Simulation summary

r2SCAN gives one impact of a neutral 5 eV F atom on initially clean buckled-dimer Si(100)-p(2×2) with 13.5 F atoms added per nm² (incident along the normal, aimed at a point 0.1 Å from the highest Si atom, on a line that passes 1.30 Å from F 0.8 Å above the top and 1.50 Å from F 0.6 Å above the top, slab at 0 K) (remark: not checked against measurements; one trajectory, not a mean) a post-impact energy change, relaxed slab holding the F plus departed species at rest, referenced to the pristine slab plus free projectile of -3.61 eV.
r2SCAN+rVV10 on r2SCAN geometries predicts that one impact of a neutral 25 eV Ar atom on GaN (0001) bearing three Cl atoms for each four Ga atoms of the top layer (incident along the normal, on a line that passes 1.42 Å from Cl 1.8 Å above the top and 0.16 Å from Ga 0.1 Å below the top, slab at 0 K) (remark: not checked against measurements; one trajectory, not a mean; too near zero to tell its sign) has a net energy change of the relaxed slab plus any departed species at rest, relative to the pristine slab and the free projectile of 0.10 eV.
PBEsol on r2SCAN geometries predicts that one impact of a neutral 50 eV Ar atom on adsorbate-free Si0.5Ge0.5(100) with p(2×2) dimer buckling (incident along the normal, on a line that passes 0.80 Å from Ge at the top and 1.81 Å from Ge 1.5 Å below the top, slab at 0 K) (remark: not checked against measurements; not converged with the k-mesh; one trajectory, not a mean) has a net energy change of the relaxed slab plus any departed species at rest, relative to the pristine slab and the free projectile of 11.46 eV.
r2SCAN+rVV10 on r2SCAN geometries predicts that one impact of a neutral 50 eV Ar atom on Mo(110)(2×1)-O at half-monolayer coverage, threefold-hollow sites (incident along the normal, on a line that passes 0.72 Å from O 1.1 Å above the top and 0.97 Å from Mo 0.1 Å below the top, slab at 0 K) (remark: not checked against measurements; one trajectory, not a mean) has a net energy change of the relaxed slab plus any departed species at rest, relative to the pristine slab and the free projectile of 0.58 eV.